Calculated properties

Cs2 H6 Li1 Y1 (No. 225) by r2SCAN → density 3.34 g/cm³, cohesive energy 2.47 eV/atom
Ag2 As1 Se4 Tl1 (No. 121) by r2SCAN+rVV10 → density 6.51 g/cm³, cohesive energy 2.99 eV/atom
Co1 Fe2 Ir1 (No. 44), NSP calculation by r2SCAN+rVV10 → density 13.34 g/cm³, cohesive energy 4.86 eV/atom, states at Fermi level 2.282 per eV per atom
F6 K2 Mo1 (No. 139) by r2SCAN → density 3.28 g/cm³, cohesive energy 4.32 eV/atom
Co2 Na2 Ni1 S4 (No. 12) by r2SCAN+rVV10 → density 3.41 g/cm³, energy above competing phases 131 meV/atom, cohesive energy 3.91 eV/atom
BeB2O4 (Cc), no spin by r2SCAN → density 3.15 g/cm³, cohesive energy 6.62 eV/atom
Cs1 Cu1 Se3 Th1 (No. 63) by r2SCAN+rVV10 → density 6.11 g/cm³, energy above competing phases -73 meV/atom, cohesive energy 4.79 eV/atom
Hg1 K2 Te4 (No. 122) by r2SCAN → density 4.72 g/cm³, energy above competing phases 79 meV/atom, cohesive energy 2.20 eV/atom
Br5 Li1 Te1 Y2 (No. 1) by rev-vdW-DF2 → density 5.03 g/cm³, energy above competing phases 93 meV/atom
K1 La1 Te4 (No. 125) by r2SCAN → density 5.21 g/cm³, energy above competing phases -7 meV/atom
Cr2 O7 Si2 (No. 162) by r2SCAN+U → density 3.44 g/cm³, energy above competing phases 33 meV/atom
Cu1 Ge1 Li1 Mn1 (No. 216) by r2SCAN → density 6.13 g/cm³, cohesive energy 3.31 eV/atom